Compound; System; Functional; Remark; Result
amorphous In-Zn-O with In:Zn = 1:3; O atom (bonded to 2 In and 1 Zn at 1.90 to 2.12 Å), defect-free, melt-quenched sample 5; r2SCAN with semicore states; "such values missed their lab check; a learned potential made the glass"; oxygen-17 quadrupolar coupling C_Q -3.03 MHz
bare (001) surface of C54-TiSi2; Ta atom (bonded to 4 N, and to 2 Si of the surface) of intact adsorbed Ta(NtBu)(NEt2)3, areal coverage of 0.64 per square nanometer; r2SCAN ΔSCF on r2SCAN+rVV10 geometries; "not checked against measurements; the thin slab distorts; the surface is metastable, as it has a lower form; partly dissociated, with a bond stretched by over 18%; at best metastable, as a reacted form is lower; a bond of the surface opens; less sure for a transition metal in a compound"; "core-level Ta 4f7/2 binding-energy shift (relative to Ta bonded to 4 N in gaseous Ta(NtBu)(NEt2)3, after adding the adsorbate-free surface's work function) -1.14 eV; initial-state part of the Ta 4f7/2 shift (relative to Ta bonded to 4 N in gaseous Ta(NtBu)(NEt2)3, after adding the adsorbate-free surface's work function) 1.26 eV; final-state (screening) part of the Ta 4f7/2 shift (relative to Ta bonded to 4 N in gaseous Ta(NtBu)(NEt2)3, after adding the adsorbate-free surface's work function) -2.40 eV"
SiO2 on (110) silicon; "Si atom (bonded to 3 Si at 2.36 to 2.51 Å; 2.1 Å from the defect's centre; 8.9 Å into the Si from the interface) at a Si vacancy (charge 0; 8.6 Å into the Si from the interface) in a stack"; PBEsol ΔSCF on HSE06 geometries; "atoms' shifts narrowly missed their lab check; one small model of the interface; the frozen core made Si's shifts 12% too large in test molecules"; "Si 2p core-level shift relative to the mean binding energy inside defect-free Si 0.04 eV; silicon 2p chemical shift excluding final-state screening, referred to the average photoemission line inside the Si without the defect 0.49 eV; final-state component of the Si 2p CLS (vs. defect-free Si interior average) -0.45 eV"
O vacancy with added H near the Al2O3/GaN(0001) interface; a-Al2O3/GaN(000-1) N-face, interface 2, 1.1 Å into the a-Al2O3; DFT (r2SCAN); "one site in one model; the defect moves or rebonds away from this site; includes a wider rearrangement of the stack; not checked against measurements"; detachment energy of hydrogen as a free atom, with the charge state staying at -1 2.10 eV
adsorbate-free InP(001) in the 2×4 mixed-dimer structure; neutral O atom on P's site, periodic surface cell, 2.77 nm²; r2SCAN+rVV10; -; "Bader charge of O in the third atomic layer -1.27 e; O Bader charge (5th atomic layer) -1.27 e; Bader charge of the O atom (in the seventh atomic layer) -1.27 e"
In-Ga-Zn oxide (amorphous, 3:1:1 metal atomic ratio); "O atom (bonded to 2 In and 1 Ga; 2.95 Å from the defect) at an O vacancy holding two H (charge +2; as one H on metal and a hydroxyl; the missing O was bonded to 3 In and 1 Zn; nearest metals In at 2.1 Å, In at 2.2 Å, Zn at 2.7 Å, In at 2.7 Å and Zn at 2.9 Å)"; DFT (r2SCAN); "not checked against measurements; a learned potential made the glass; without the cell's charged background, about 0.2 eV higher per unit of positive charge; with the core hole its sign may differ"; "initial-state ΔBE(O 1s) vs. the O mean in the defect-free film -0.31 eV; initial-state O 1s core-level binding energy shift relative to the same atom in the defect-free structure 0.03 eV"
the gas-phase silylation MoO2(acac)2 + SiHCl3 → MoO2(SiCl3)(acac) + Hacac; Hacac: acetylacetone (enol), acac: acetylacetonate; PBE0-D3(BJ)//ωB97X-D3(BJ); "not checked against measurements; a far lower saddle may exist"; enthalpy of activation at 298 K (singlet pathway, from separated reactants) 177.5 kJ/mol
single oxygen vacancy flanked by 2 N that substitute for 2 O, near the interface of amorphous SiO2 on amorphous InGaZnO4; at a depth of 1.3 Å in amorphous InGaZnO4 from interface 1; DFT (r2SCAN); "one site in one model; a metastable level in HSE06; the glass itself may hold the carrier; the defect moves or rebonds away from this site; a nearby site is lower; a lower state of another sort isn't counted; includes a wider rearrangement of the stack; an unsure charge correction; the same calculation in HSE06 missed its lab check"; trap energy ET − EV for the +5/+4 transition, with respect to the a-InGaZnO4 valence band 0.20 eV
the gas-phase protolysis SiCl2F2 + HF → SiClF3 + HCl; -; transition-state theory with Eckart tunneling on CCSD(T)//ωB97X-D3(BJ); the same calculation in ωB97M-V missed its lab check on rates; "decadic logarithm of the reaction rate constant in cm³ per molecule per second at 100 °C in the high-pressure limit -29.6; decadic logarithm of the reaction rate constant in cm³ per molecule per second at 200 °C in the high-pressure limit -26.1; decadic logarithm of the reaction rate constant in cm³ per molecule per second at 300 °C in the high-pressure limit -23.8; decadic logarithm of the reaction rate constant in cm³ per molecule per second at 400 °C in the high-pressure limit -22.1"
amorphous In-Zn-O with In:Zn = 1:5; "O atom (of a hydroxyl; neighbours Zn at 1.97 Å (which has 4 O), Zn at 2.09 Å (4 O), Zn at 2.22 Å (5 O); H at 0.993 Å; 0.99 Å from the defect) at interstitial H (charge +1; as a hydroxyl; nearest metals Zn at 2.3 Å, Zn at 2.4 Å, Zn at 2.5 Å, Zn at 2.5 Å and Zn at 2.8 Å)"; LAK on r2SCAN geometries; "such values missed their lab check; a learned potential made the glass"; "oxygen-17 quadrupolar coupling C_Q -4.15 MHz; asymmetry parameter η of the electric field gradient tensor 0.44"
interstitial F in non-crystalline Ga-Zn oxide of metal ratio Ga:Zn = 5:1; charge state -1, F⁻ ion bound to Ga (1.94 Å) and Ga (1.95 Å); DFT (r2SCAN); a learned potential made the glass; "highest harmonic frequency from a partial Hessian of the defect atoms only 440 cm⁻¹; Bader effective charge of that F -0.78 e"
the aqueous cleavage of the Ge-Si bond of GeH(OH)2-SiH3 (a cluster model of SiGe) by HF with H3O⁺; 3 further explicit waters, etchant at 1 mol/L, its parts already together, associative path; r2SCAN-D4/SMD//B3LYP-D4; this method missed its lab check; "free energy of the pre-reaction complex with respect to the isolated reactants at 25 °C 8.4 kJ/mol; Gibbs free energy of the first transition state (Ge-F bond formation and 2 H transfers) relative to the separated reactants at 25 °C 31.6 kJ/mol; G(adduct intermediate) − G(separated reactants) at 25 °C 5.9 kJ/mol; ΔG‡ of TS2 (Ge–Si scission with 4 H transfers, 25 °C) measured from the separated reactants 161.1 kJ/mol; free energy of the product complex with respect to the isolated reactants at 25 °C -9.8 kJ/mol"